compound; method; partial charge on the product's niobium atom (Hirshfeld scheme) [e]; product Hirshfeld net charge on the reaction-site Si [e]
addition reaction Nb((CH₃)₃CN)(N(CH₃)₂)3(g) + Si₂H₆(g) → Nb(SiH₃NC(CH₃)₃)(N(CH₃)₂)3(SiH₃)(g); ωB97X-D3(BJ); 0.71; 0.29